Computed values

NaSi2N3 [Cmc2_1] by HSE06 => electronic permittivity 3.83, lowest optical vibration at Γ 202 cm⁻¹, highest vibration at Γ, with the longitudinal shift 1273 cm⁻¹
NbV2O6 [P1] by HSE06, on the structure from r2SCAN+U => electronic permittivity 5.35
ZB GaAs by HSEsol => electronic permittivity 10.84, lowest optical vibration at Γ 275 cm⁻¹, highest vibration at Γ, with the longitudinal shift 297 cm⁻¹ [experimental value: electronic permittivity 10.9 (used at 9-11 um)]
double perovskite Ba2MgWO6 [Fm-3m] by r2SCAN0 => electronic permittivity 3.88, lowest optical vibration at Γ 127 cm⁻¹, highest vibration at Γ, with the longitudinal shift 850 cm⁻¹
Y4Al2O9 [P21/c] by r2SCAN0 => electronic permittivity 3.16, lowest optical vibration at Γ 77 cm⁻¹, highest vibration at Γ, with the longitudinal shift 944 cm⁻¹
lanthanum yttrium oxide La3YO6 [Ia-3] by HSE06 => electronic permittivity 3.71, lowest optical vibration at Γ 91 cm⁻¹, highest vibration at Γ, with the longitudinal shift 560 cm⁻¹
Y2HgO4 [C2/m] by r2SCANh => electronic permittivity 4.17, lowest optical vibration at Γ 58 cm⁻¹, highest vibration at Γ, with the longitudinal shift 736 cm⁻¹
Sc2GeO5 [C2/c] by r2SCAN => electronic permittivity 3.77, lowest optical vibration at Γ 67 cm⁻¹, highest vibration at Γ, with the longitudinal shift 870 cm⁻¹
copper mercury manganese oxide CuHgMn2O6 [P-1] by HSE06, on the structure from r2SCAN+U => electronic permittivity 6.82
strontium magnesium aluminum nitride SrMg2Al2N4 [Cm] by r2SCANh => electronic permittivity 4.61, lowest optical vibration at Γ 112 cm⁻¹, highest vibration at Γ, with the longitudinal shift 828 cm⁻¹
θ-Al2O3 [C2/m] by r2SCAN => electronic permittivity 2.97, lowest optical vibration at Γ 198 cm⁻¹, highest vibration at Γ, with the longitudinal shift 961 cm⁻¹, mean frequency of the polar vibrations 427 cm⁻¹ [experimental value: Al2O3 (phase not stated): electronic permittivity 3.1 (square of refractive index)]
zinc hafnium oxide Zn2HfO4 [C2/m] by B3LYP => electronic permittivity 3.63, lowest optical vibration at Γ 91 cm⁻¹, highest vibration at Γ, with the longitudinal shift 726 cm⁻¹
CaInO(BO3) [Pnma] by r2SCAN => electronic permittivity 3.28, lowest optical vibration at Γ 57 cm⁻¹, highest vibration at Γ, with the longitudinal shift 1366 cm⁻¹
double perovskite Ca2AlTaO6 by r2SCANh => electronic permittivity 3.84, lowest optical vibration at Γ 108 cm⁻¹, highest vibration at Γ, with the longitudinal shift 865 cm⁻¹
MgFeVMo3O14 [P1] by HSE06, on the structure from r2SCAN+U => electronic permittivity 3.59
zirconium niobium oxide ZrNbO4 [C2/m] by r2SCANh => electronic permittivity 5.34, lowest optical vibration at Γ -102 cm⁻¹, highest vibration at Γ, with the longitudinal shift 947 cm⁻¹